With DFT-r2SCAN, we obtain for ordered Y$_2$S$_{0.5}$Se$_{2.5}$ (C2/m, #12) an average of the 6 shortest interatomic distances from the Y site of 2.853 Å.
With DFT-r2SCAN, we obtain for Y$_5$InN$_6$ (P2/m, #10) an average of the 6 shortest interatomic distances from the Y site of 2.429 Å.
Calculations on Y$_2$Ge$_2$Te$_7$ (C2/m, #12) with DFT-PBEsol yield an average of the 6 shortest interatomic distances from the Y site of 3.064 Å.